First-principles data

| compound | space group | system | method | result |
|---|---|---|---|---|
| (110)-oriented AgHfZr surface | #123 | film thickness 6.8 Å | r2SCAN meta-GGA | mean nearest-neighbor separation 2.922 Å; film thickness (nucleus to nucleus) 4.495 Å; shortest nearest-neighbor distance 2.880 Å |
| AsClTe | #186 | free-standing 2D crystal, 2L | r²SCAN+D3(BJ) | mean nearest-neighbor separation 2.738 Å; thickness d from the bottommost to the topmost atom 9.473 Å; mean spacing of neighbouring layers 6.326 Å |
| (10-10)-oriented Se₂TeZn₃ surface | #186 | film thickness 7.1 Å | r2SCAN meta-GGA | mean nearest-neighbor separation 2.431 Å; film thickness (nucleus to nucleus) 5.339 Å; shortest nearest-neighbor distance 2.330 Å |
| (10-10)-oriented Hf₃In₃Pd₂ surface | #189 | film thickness 12.9 Å | r2SCAN meta-GGA | mean nearest-neighbor separation 2.768 Å; film thickness (nucleus to nucleus) 11.24 Å; shortest nearest-neighbor distance 2.655 Å |
| (10-10)-oriented Ag₂AlY₃ surface | #164 | film thickness 17.5 Å | r2SCAN meta-GGA | mean nearest-neighbor separation 3.023 Å; film thickness (nucleus to nucleus) 16.05 Å; shortest nearest-neighbor distance 2.886 Å |
| (11-20)-oriented AuIn₂SbSn₂ surface | #166 | film thickness 8.1 Å | r2SCAN meta-GGA | mean nearest-neighbor separation 2.858 Å; film thickness (nucleus to nucleus) 7.028 Å; shortest nearest-neighbor distance 2.666 Å |
| BaGdO2 | R-3m | (11-20) surface, 5.3 Å film | DFT (PBEsol) | mean nearest-neighbor separation 2.424 Å; film thickness (nucleus to nucleus) 4.407 Å; shortest nearest-neighbor distance 2.286 Å |
| Zr2Co2Sn | Cmmm | (100) surface, 7.7 Å film | r2SCAN meta-GGA | mean nearest-neighbor separation 2.526 Å; film thickness (nucleus to nucleus) 6.160 Å; shortest nearest-neighbor distance 2.458 Å |
| (100)-oriented B19 MoRh surface | - | film thickness 11.0 Å | DFT (PBEsol) | mean nearest-neighbor separation 2.622 Å; film thickness (nucleus to nucleus) 8.699 Å; shortest nearest-neighbor distance 2.593 Å |
| (100)-oriented Ag₂AlBO₄ surface | #82 | film thickness 12.0 Å | r2SCAN meta-GGA | mean nearest-neighbor separation 1.706 Å; film thickness (nucleus to nucleus) 11.86 Å; shortest nearest-neighbor distance 1.428 Å |
| (110)-oriented S₂SeZn₃ surface | #36 | film thickness 11.3 Å | HSE06 hybrid DFT | mean nearest-neighbor separation 2.316 Å; film thickness (nucleus to nucleus) 11.15 Å; shortest nearest-neighbor distance 2.224 Å |
| BaZnAl3 | I-4m2 | (100) surface, 8.9 Å film | r2SCAN meta-GGA | mean nearest-neighbor separation 2.811 Å; film thickness (nucleus to nucleus) 7.205 Å; shortest nearest-neighbor distance 2.588 Å |
| (110)-oriented Ga₄PtY surface | #63 | film thickness 8.1 Å | r2SCAN meta-GGA | mean nearest-neighbor separation 2.610 Å; film thickness (nucleus to nucleus) 7.164 Å; shortest nearest-neighbor distance 2.485 Å |
| (010)-oriented C₂NTi₃ surface | #71 | film thickness 8.5 Å | r2SCAN meta-GGA | mean nearest-neighbor separation 2.084 Å; film thickness (nucleus to nucleus) 6.499 Å; shortest nearest-neighbor distance 2.008 Å |
| pyrite-type GeN2 | Pa-3 | (110) surface, 9.9 Å film | r2SCAN meta-GGA | mean nearest-neighbor separation 1.589 Å; film thickness (nucleus to nucleus) 9.632 Å; shortest nearest-neighbor distance 1.236 Å |
| (010)-oriented AlGeSc surface | #63 | film thickness 9.8 Å | r2SCAN meta-GGA | mean nearest-neighbor separation 2.724 Å; film thickness (nucleus to nucleus) 8.130 Å; shortest nearest-neighbor distance 2.685 Å |